First-principles data

BiSbSe3 (space group Pnma, No. 62) by r2SCAN+rVV10 shifted to the HSE06 gap → calculated offset of the absorption onset above the band gap 0.18 eV, lowest photon energy with direct absorption coefficient α_dir ≥ 10 μm⁻¹ 1.90 eV, α at 589 nm (direct transitions only) 19 per μm, ideal solar cell efficiency for a 0.5 μm thick absorber with direct absorption only 28.0 %
NbCrB2 (space group Amm2, No. 38) by r2SCAN → ρλ figure of merit along the worst transport axis 12.9 ×10⁻¹⁶ Ω m²
Y2AuZn7 (space group P-4m2) by r2SCAN → Y 4d PDOS per atom integrated over occupied states 2.6, occupied Y 4d band centre relative to E_F -1.98 eV, Au 5d PDOS per atom integrated over occupied states 9.7, occupied Au 5d band centre relative to E_F -4.95 eV, Zn 3d PDOS per atom integrated over occupied states 10, occupied Zn 3d band centre relative to E_F -7.46 eV
NaLiMnTe2 (space group P3m1, No. 156) by r2SCAN+rVV10 → electron effective mass m* 1.50 m_0
VAu8 (space group I4/mmm, No. 139) by r2SCAN → nearest-neighbour V–Au distance 2.85 Å, first-neighbor distance r(Au–Au) 2.87 Å
Mg4AuGa3 (space group P4/mmm, No. 123) by r2SCAN → position of the reflectivity dip 440 nm, reflectance at the dip 58 %
SrPtH2Cl8 (space group P-1, No. 2) by r2SCAN+rVV10 → avg. Bader vol. (Sr) 19.6 Å^3, avg. Bader vol. (Pt) 14.3 Å^3, avg. Bader vol. (H) 2.9 Å^3, avg. Bader vol. (Cl) 30.4 Å^3
RbGa3S5 (space group P21/c) by r2SCAN+rVV10 shifted to the HSE06 gap → long-wavelength refractive index 2.15, ε_∞ 4.64, real refractive index (589 nm) 2.23, long-wavelength Δn 0.030, double refraction for 589 nm light 0.035, ν_d 20